compound	space group	method	E_mix (ref. ZrCoNiZn and HfCoNiZn, both F-43m) [meV per atom]
HfZrCo2Ni2Zn2	P-4m2	PET-OMat-S (machine-learned potential)	0.373